2H-aluminum nitride, V<sub>N</sub>-O<sub>N</sub> complex, ground-state configuration in each charge state
functional: r2SCAN
remark: not checked against measurements
transition level ε(+1/0) measured from the VBM: 3.44 eV
pressure coefficient of the (+1/0) transition level relative to the valence band maximum: 4 meV/GPa
∂(E<sub>CBM</sub> − ε(+1/0))/∂P: 38 meV/GPa

amorphous SiOₓ with x = 1.5 (modelled as Si44O66), reaction Si-Si + NH3 → Si-NH2 + H-Si of one molecule with one Si-Si bond, at one 2.34 Å bond picked as typical, with the attacked Si bonded to 2 O and 2 Si, and the leaving Si to 4 Si at angles of 96°, 97° and 104° to the bond
functional: PBE0-D3(BJ) on r2SCAN+rVV10 geometries
remark: barely checked against measurements; the glass is a bond-switching model; other bonds change too; probably about 0.2 eV too low, to judge by coupled cluster on molecules; the highest of 2 saddles; includes the molecule's move from another atom, where it may react more easily
energy barrier relative to the most stable pre-reaction complex at the bond: 3.20 eV

O at the [-111] Σ13 (431) symmetric tilt grain boundary in fcc Cu, one solute per 0.98 nm² of boundary area
functional: PBEsol
remark: only its sign in r2SCAN was checked against measurements
Rice-Wang ΔW<sub>sep</sub> per solute, no solute migration to a better surface site after cleavage (< 0 embrittling): -0.62 eV

amorphous SiO2 with 4.1 OH per nm², (2,4-dimethylpentadienyl)(ethylcyclopentadienyl)ruthenium adsorbed on a full inhibitor layer of trimethoxy(propyl)silane (bound by Si(nPr)(OMe)3 + H* → SiC5H13O2* + CH4O; 2.8 per nm²), 1.45 nm² cell, gas at 10 Pa
functional: transition-state theory on HSE06-D3(BJ)//r2SCAN+rVV10
remark: not checked against measurements; one patch of a glass that a learned potential made; the slab has a lower form; with estimated vibrations
log10 of the equilibrium fractional coverage by the intact molecule at 250 °C, ignoring reactions: -9.4